Simulation summary

- rutile titanium(IV) oxide, Ni on the Ti site (Ni_Ti), charge -2, spin 1, about D2h symmetry, nucleus: Ti with 6 O at 1.87 to 2.00 Å, 3.54 Å from the atom with the most spin, mean of 4 alike: hybrid DFT (HSE06) (remark: hardly checked against measurements for such a metal) principal ⁴⁷Ti hyperfine value (smallest in size) 0.03 MHz, principal ⁴⁷Ti hyperfine value (middle in size) 0.27 MHz, principal ⁴⁷Ti hyperfine value (largest in size) 0.58 MHz, core-polarization part of the isotropic ⁴⁷Ti hyperfine coupling 0.26 MHz
- zircon-type hafnium(IV) silicate, complex of Ti on the Hf site and a vacant Si site (Ti_Hf–Va_Si), charge -1, spin 1/2, about C2v symmetry, nucleus: Ti with 6 O at 1.75 to 2.37 Å, part of the defect, 3.43 Å from the atom with the most spin: hybrid DFT (HSE06) (remark: transition-metal guests' couplings missed their lab check) principal ⁴⁷Ti hyperfine value (smallest in size) 0.09 MHz, principal ⁴⁷Ti hyperfine value (middle in size) 0.11 MHz, principal ⁴⁷Ti hyperfine value (largest in size) -0.13 MHz, core-polarization part of the isotropic ⁴⁷Ti hyperfine coupling 0.01 MHz